DFT results

According to GGA-PBEsol, the (701) surface of Mo (Im-3m) (unreconstructed, vicinal to (100)) (remark: not checked against measurements) has a work function Φ of 3.95 eV. Experimentally, Mo (Im-3m) has a work function of 4.5 eV (polycrystal, Kelvin probe).
At the optB88-vdW//rev-vdW-DF2 level, the (001) facet of zirconium trialuminide (ZrAl3) (I4/mmm, No. 139) (outer planes as cut: Al2/Al/Zr/Al2 at depths of 0.0/2.2/2.3/4.3 Å, axes: 4.0 × 4.0 × 17.3 Å) (remark: not checked against measurements) shows a work function Φ of 4.34 eV. Experimentally, ZrAl3 (phase not stated) has a work function of 3.31 eV (1400 K, approximate).
At the GGA-PBEsol level, Cu(111) covered by one pseudomorphic Co monolayer (remark: the added element's arrangement is assumed) shows a work function Φ of 5.30 eV.
At the r2SCAN+rVV10 level, Pt(111) under 1.5% of biaxial compression (remark: the program warned about an electronic state) shows a work function Φ of 5.85 eV.